Calculated properties

With r2SCAN shifted to the HSE06 gap + spin-orbit coupling, we obtain for C₁₀H₁₃BiCl₂O₂ in P1̄ a refractive index at 589 nm (at 46° from a) of 1.81, a refractive index at 589 nm (at 57° from c) of 1.91 and a refractive index at 589 nm (at 42° from c) of 1.93. With r2SCAN shifted to the HSE06 gap, we obtain for FrP2IO8 in C2/m a refractive index at 589 nm (at 32° from a) of 1.89, a refractive index at 589 nm (along b) of 1.98 and a refractive index at 589 nm (at 25° from c) of 2.00. Calculations on BaCuScTe2S in Cmcm with r2SCAN+rVV10 shifted to the HSE06 gap yield a refractive index at 589 nm (along a) of 3.43, a refractive index at 589 nm (along b) of 3.27 and a refractive index at 589 nm (along c) of 3.34. Calculations on ZrAs₂O₇ in Pnnm with r2SCAN shifted to the HSE06 gap yield a refractive index at 589 nm (along a) of 1.64, a refractive index at 589 nm (along b) of 1.66 and a refractive index at 589 nm (along c) of 1.67. With r2SCAN+rVV10 shifted to the HSE06 gap, we obtain for ULi₂Rb₂Se₄ in C2/m a refractive index at 589 nm (at 6° from c) of 2.10, a refractive index at 589 nm (nearly perpendicular to the bc plane) of 2.21 and a refractive index at 589 nm (at 4° from b) of 2.24. With r2SCAN shifted to the HSE06 gap, we obtain for Li₂BH₆N in R3̄ a refractive index at 589 nm (across c) of 1.55 and a refractive index at 589 nm (along c) of 1.54. With r2SCAN+rVV10 shifted to the HSE06 gap, we obtain for SI2O6 in C2/c a refractive index at 589 nm (nearly perpendicular to the ab plane) of 1.89, a refractive index at 589 nm (along b) of 2.44 and a refractive index at 589 nm (at 4° from a) of 2.49. With r2SCAN+U shifted to the HSE06 gap, we obtain for Y2Co(SO4)2(TeO3)2 in P-1 a refractive index at 589 nm (at 28° from b) of 1.75, a refractive index at 589 nm (at 41° from a) of 1.83 and a refractive index at 589 nm (at 49° from a) of 1.85. With r2SCAN+rVV10 shifted to the HSE06 gap, we obtain for C₁₄H₂₆N₄ in P1̄ a refractive index at 589 nm (at 46° from a) of 1.60, a refractive index at 589 nm (at 34° from b) of 1.66 and a refractive index at 589 nm (at 44° from c) of 2.19. With r2SCAN+rVV10 shifted to the HSE06 gap, we obtain for RaCuCmS₃ in Cmcm a refractive index at 589 nm (along a) of 2.66, a refractive index at 589 nm (along b) of 2.54 and a refractive index at 589 nm (along c) of 2.68. Calculations on EuBaSiS₄ in P2₁/m with r2SCAN+rVV10 shifted to the HSE06 gap yield a refractive index at 589 nm (at 38° from a) of 2.24, a refractive index at 589 nm (along b) of 2.25 and a refractive index at 589 nm (at 20° from c) of 2.33. Calculations on LuCrO4 in I4122 with r2SCAN+U shifted to the HSE06 gap yield a refractive index at 589 nm (across c) of 2.82 and a refractive index at 589 nm (along c) of 2.81. Calculations on YNaSi₂O₆ in C2/c with r2SCAN shifted to the HSE06 gap yield a refractive index at 589 nm (nearly perpendicular to the ab plane) of 1.66, a refractive index at 589 nm (at 3° from a) of 1.67 and a refractive index at 589 nm (along b) of 1.68. Calculations on AgKRb₂O in P4/mmm with r2SCAN+rVV10 shifted to the HSE06 gap yield a refractive index at 589 nm (across c) of 2.23 and a refractive index at 589 nm (along c) of 2.19. Calculations on MnAlCl6 in C2 with r2SCAN+U+rVV10 shifted to the HSE06 gap yield a refractive index at 589 nm (at 36° from c) of 1.97, a refractive index at 589 nm (along b) of 2.07 and a refractive index at 589 nm (at 20° from a) of 2.36. With r2SCAN shifted to the HSE06 gap, we obtain for Pd₂CaF₆ in C2/c a refractive index at 589 nm (along a) of 1.71, a refractive index at 589 nm (along b) of 1.84 and a refractive index at 589 nm (perpendicular to the ab plane) of 2.04. Calculations on NpSc₃Tl₄Se₈ in R3̄m with r2SCAN+rVV10 shifted to the HSE06 gap yield a refractive index at 589 nm (across c) of 2.74 and a refractive index at 589 nm (along c) of 3.42. With r2SCAN shifted to the HSE06 gap, we obtain for Rb3Ho(PO4)2 in P-3m1 a refractive index at 589 nm (across c) of 1.64 and a refractive index at 589 nm (along c) of 1.63. Calculations on C₁₄H₁₄OSe in P1̄ with r2SCAN+rVV10 shifted to the HSE06 gap yield a refractive index at 589 nm (at 27° from a) of 1.76, a refractive index at 589 nm (at 12° from c) of 1.84 and a refractive index at 589 nm (at 26° from b) of 2.02. Calculations on KNa3Ag2As2 in Pm with r2SCAN shifted to the HSE06 gap yield a refractive index at 589 nm (along b) of 3.91, a refractive index at 589 nm (at 35° from c) of 3.10 and a refractive index at 589 nm (at 46° from a) of 4.18. With r2SCAN+rVV10 shifted to the HSE06 gap, we obtain for Mg₂NaCsSb₂ in P4mm a refractive index at 589 nm (across c) of 3.29 and a refractive index at 589 nm (along c) of 3.43. With r2SCAN+rVV10 shifted to the HSE06 gap, we obtain for MgHg2Te3 in Cmc21 a refractive index at 589 nm (along a) of 3.25, a refractive index at 589 nm (along b) of 3.27 and a refractive index at 589 nm (along c) of 3.29. With r2SCAN+rVV10 shifted to the HSE06 gap, we obtain for Ho₂NdK₃S₆ in C2/m a refractive index at 589 nm (perpendicular to the ab plane) of 2.17, a refractive index at 589 nm (along b) of 2.31 and a refractive index at 589 nm (along a) of 2.31. Calculations on UTe₄Br₅ in P1̄ with r2SCAN+rVV10 shifted to the HSE06 gap yield a refractive index at 589 nm (nearly perpendicular to the ac plane) of 2.61, a refractive index at 589 nm (at 26° from c) of 2.76 and a refractive index at 589 nm (at 11° from a) of 3.10. With r2SCAN shifted to the HSE06 gap, we obtain for Cs3NpF6 in C2/m a refractive index at 589 nm (along b) of 1.51, a refractive index at 589 nm (perpendicular to the ab plane) of 1.51 and a refractive index at 589 nm (along a) of 1.54. Calculations on Bi₂Mn₂Ba in I4/mmm with r2SCAN+rVV10 shifted to the HSE06 gap yield a refractive index at 589 nm (across c) of 4.25 and a refractive index at 589 nm (along c) of 5.20. With r2SCAN+rVV10 shifted to the HSE06 gap, we obtain for SeOCl₂ in P2₁/c a refractive index at 589 nm (at 23° from c) of 1.84, a refractive index at 589 nm (along b) of 2.11 and a refractive index at 589 nm (at 12° from a) of 2.14. Calculations on Th₂AcLiN₄ in Cmcm with r2SCAN shifted to the HSE06 gap + spin-orbit coupling yield a refractive index at 589 nm (along a) of 2.93, a refractive index at 589 nm (along b) of 2.89 and a refractive index at 589 nm (along c) of 2.69. With r2SCAN+U+rVV10 shifted to the HSE06 gap, we obtain for Fr2VBr6 in I4/mmm a refractive index at 589 nm (across c) of 2.91 and a refractive index at 589 nm (along c) of 2.78. Calculations on C₃H₇MgNO₇ in P2₁2₁2₁ with r2SCAN+rVV10 shifted to the HSE06 gap yield a refractive index at 589 nm (along a) of 1.55, a refractive index at 589 nm (along b) of 1.55 and a refractive index at 589 nm (along c) of 1.49. Calculations on BiY₂Tl₃S₆ in C2/m with r2SCAN+rVV10 shifted to the HSE06 gap yield a refractive index at 589 nm (along b) of 3.17, a refractive index at 589 nm (at 31° from a) of 3.20 and a refractive index at 589 nm (at 14° from c) of 3.25. With r2SCAN shifted to the HSE06 gap + spin-orbit coupling, we obtain for Pa₂SrK₂O₇ in I4/mmm a refractive index at 589 nm (across c) of 1.84 and a refractive index at 589 nm (along c) of 1.89.